First-principles data

RhPS4 (P-1) was studied in r²SCAN+rVV10, where its 24 component of the elastic stiffness tensor in Voigt notation equals 4.5 GPa, its 25 component of the elastic stiffness tensor in Voigt notation equals -0.3 GPa, its 26 component of the elastic stiffness tensor in Voigt notation equals -2.8 GPa, its 34 component of the elastic stiffness tensor in Voigt notation equals 2.4 GPa, its 35 component of the elastic stiffness tensor in Voigt notation equals 3.7 GPa and its 36 component of the elastic stiffness tensor in Voigt notation equals 0.7 GPa.
La3Zn2Ge2 (Immm) was studied in r2SCAN, where its 11 component of the elastic stiffness tensor in Voigt notation equals 135 GPa, its 12 component of the elastic stiffness tensor in Voigt notation equals 35.1 GPa, its 13 component of the elastic stiffness tensor in Voigt notation equals 38.1 GPa, its 22 component of the elastic stiffness tensor in Voigt notation equals 108 GPa, its 23 component of the elastic stiffness tensor in Voigt notation equals 39.3 GPa and its 33 component of the elastic stiffness tensor in Voigt notation equals 118 GPa.
Sc6GeSe2S3 (C2/m) was studied in r2SCAN, where its 11 component of the elastic stiffness tensor in Voigt notation equals 164 GPa, its 12 component of the elastic stiffness tensor in Voigt notation equals 49.0 GPa, its 13 component of the elastic stiffness tensor in Voigt notation equals 63.2 GPa, its 22 component of the elastic stiffness tensor in Voigt notation equals 163 GPa, its 23 component of the elastic stiffness tensor in Voigt notation equals 64.7 GPa and its 33 component of the elastic stiffness tensor in Voigt notation equals 154 GPa.
Within r2SCAN, MnMo<sub>5</sub>Nb<sub>6</sub> (Immm) is found to have a 11 component of the elastic stiffness tensor in Voigt notation of 282 GPa, a 12 component of the elastic stiffness tensor in Voigt notation of 111 GPa, a 13 component of the elastic stiffness tensor in Voigt notation of 175 GPa, a 22 component of the elastic stiffness tensor in Voigt notation of 342 GPa, a 23 component of the elastic stiffness tensor in Voigt notation of 117 GPa and a 33 component of the elastic stiffness tensor in Voigt notation of 299 GPa.
Within r²SCAN+rVV10, C30H30Er2N2O16 (P-1) is found to have a 45 component of the elastic stiffness tensor in Voigt notation of -7.2 GPa, a 46 component of the elastic stiffness tensor in Voigt notation of 7.2 GPa and a 56 component of the elastic stiffness tensor in Voigt notation of 0.7 GPa.
Ni<sub>3</sub>Sb<sub>4</sub>O<sub>6</sub>F<sub>6</sub> (I-43m) was studied in r²SCAN+U, where its 11 component of the elastic stiffness tensor in Voigt notation equals 144 GPa, its 12 component of the elastic stiffness tensor in Voigt notation equals 54.3 GPa and its 44 component of the elastic stiffness tensor in Voigt notation equals 32.1 GPa.
Within r²SCAN+U, V<sub>3</sub>Ba<sub>2</sub>F<sub>12</sub> (P-1) is found to have a 24 component of the elastic stiffness tensor in Voigt notation of -1.2 GPa, a 25 component of the elastic stiffness tensor in Voigt notation of -1.5 GPa, a 26 component of the elastic stiffness tensor in Voigt notation of -3.0 GPa, a 34 component of the elastic stiffness tensor in Voigt notation of -5.2 GPa, a 35 component of the elastic stiffness tensor in Voigt notation of -8.9 GPa and a 36 component of the elastic stiffness tensor in Voigt notation of -0.3 GPa.
Within r²SCAN+rVV10, C16H14CdN6S4 (P-1) is found to have a 44 component of the elastic stiffness tensor in Voigt notation of 8.5 GPa, a 55 component of the elastic stiffness tensor in Voigt notation of 6.4 GPa, a 66 component of the elastic stiffness tensor in Voigt notation of 10.3 GPa, a 14 component of the elastic stiffness tensor in Voigt notation of 0.0 GPa, a 15 component of the elastic stiffness tensor in Voigt notation of -1.7 GPa and a 16 component of the elastic stiffness tensor in Voigt notation of -3.3 GPa.